Simulation summary

[r2SCAN] TiW (space group P21/m), +0.5% biaxial strain parallel to (001): electronic density of states near the Fermi level (within about 0.2 eV) = 1.086 states/eV per atom, mean Fermi velocity ⟨vF⟩ = 3.476 10⁵ m/s, E(ε) − E(0) = 0.558 meV atom⁻¹, mean biaxial stress (tension positive) = 1.279 GPa
[LAK] AlBP2 (space group C2/m), at p = 2 GPa: electronic density of states near the Fermi level (within about 0.2 eV) = 0.222 states/eV per atom
[PBE] ordered Cu3Sn0.5Ge0.5 (space group Pmm2), uniaxial strain ∥ [010]: -0.8%: electronic density of states near the Fermi level (within about 0.2 eV) = 0.279 states/eV per atom, E(ε) − E(0) = 0.235 meV atom⁻¹, uniaxial tensile stress (negative in compression) = -0.542 GPa
[LDA] Zr2InTe3 (space group P-3m1): electronic density of states near the Fermi level (within about 0.2 eV) = 0.429 states/eV per atom